Computed values

Task: estimate the PBEsol+U result for CrBa2SbO6 (space group Fm-3m, #225).
Answer: largest atomic spin magnetic moment 2.861 Bohr magnetons

Q: What does r2SCAN-L give for CuSiO3 (space group Pmma, #51) (-1% isotropic strain within the (001) plane) (remark: not the ground state)?
A: The largest atomic spin magnetic moment is 0.666 Bohr magnetons.